Computed values

crystal & space group & case & theory & remark & on-site spring constant k$_{min}$ of tantalum in the most compliant direction [eV/Å²] & intermediate principal value of the onsite force-constant tensor Φ$_{ii}$ of the tantalum atom [eV/Å²] & Ta self-force constant along the stiffest principal axis [eV/Å²] \\
\hline
3C-SiC & F-43m & Ta on C's site, charge +1, Ta relaxed off the site & PBEsol & from a small supercell, whose images affect the defect strongly & 13.7 & 35.0 & 35.0 \\